Task: estimate the r²SCAN result for the (010) face of orthorhombic ZrO2 (zirconia) [Pnma, #62] (8.0 Å thick) (remark: doubtful: it includes the strain energy of another functional's geometry).
Answer: E_surf 0.66 J/m²
In the lab, ZrO2 (phase not stated) shows a mean surface energy of 0.6 J/m².

Q: What does GGA-PBEsol give for Cu2Sb-type manganese aluminum germanide(001) (17.5 Å thick)?
A: The E_surf is 1.48 J/m².

Task: estimate the PET-OMat-S (machine-learned potential) result for the (100) surface of Ca2Au2Pb [P4/mbm] (4.0 Å film).
Answer: E_surf 0.71 J/m²

Q: What does GGA-PBE give for the (010) surface of CaAg [Cmcm] (17.1 Å film) (remark: doubtful)?
A: The E_surf is 0.55 J/m².

Task: estimate the GGA-PBEsol result for the (010) surface of TiSnO4 [Cmmm] (10.0 Å film).
Answer: E_surf 0.88 J/m²

Q: What does MACE-MPA-0 (machine-learned potential) give for tetragonal perovskite strontium hafnate(100) (11.6 Å thick)?
A: The E_surf is 1.19 J/m².

Task: estimate the GGA-PBEsol result for trigonal CdHgSTe(11-20) [P3m1, #156] (4.4 Å thick).
Answer: E_surf 0.17 J/m²

Q: What does PET-OMat-S (machine-learned potential) give for orthorhombic NiPdSi2(100) [Pmn21, #31] (8.5 Å thick)?
A: The E_surf is 1.37 J/m².